With PBEsol, we obtain for LiY$_{2}$AuO$_{2}$Te$_{2}$ (space group P$\bar{4}$m2) (uniaxially strained by +0.8% along [100]) a lowest optical phonon at the zone centre (negative if imaginary) of 37.79 cm⁻¹.
With PET-MAD-S 1.6 (machine-learned potential), we obtain for GaAl$_{3}$BAs$_{5}$ (space group R3m) (-1.5% (0001) biaxial strain) a lowest optical phonon at the zone centre (negative if imaginary) of 51.86 cm⁻¹.
Calculations on In$_{2}$ZrF$_{6}$ (space group P$\bar{3}$m1) with r2SCAN+rVV10 yield a lowest optical phonon at the zone centre (negative if imaginary) of 43.10 cm⁻¹.
Calculations on SnGeSi$_{4}$ (space group I$\bar{4}$m2) with GAM yield a lowest optical phonon at the zone centre (negative if imaginary) of 92.61 cm⁻¹.